compound	method	remark	TS Co···F distance (bond cleavage) [angstrom]	magnitude of the imaginary frequency at the transition state in the rigid-slab approximation [cm-1]	net Bader charge of the adsorbate at the transition state [e]	zero-point energy contribution to the forward activation barrier [eV]
the reaction Co(PF3)2* → Co(PF3)* + PF3* on Al/Co-terminated CoAl(110)	rev-vdW-DF2	an earlier saddle may be higher; the saddle is mainly another motion than the bond's breaking	2.16	77	-0.76	-0.04